Simulation summary

amorphous Ga-Zn oxide (Ga:Zn = 1:5), Zn atom (bonded to 4 O; to 5 O without the defect; 2.21 Å from the defect) at an O vacancy holding two H (charge 0; as two H on metals; the missing O was bonded to 1 Ga and 3 Zn; nearest metals Ga at 1.6 Å, Zn at 2.1 Å, Zn at 2.2 Å, Zn at 3.0 Å and Zn at 3.5 Å) | HSE06 on r²SCAN geometries (remark: such values missed their lab check; a learned potential made the glass; includes a lasting rearrangement of the glass) | quadrupole coupling C_Q of ⁶⁷Zn: -38.6 MHz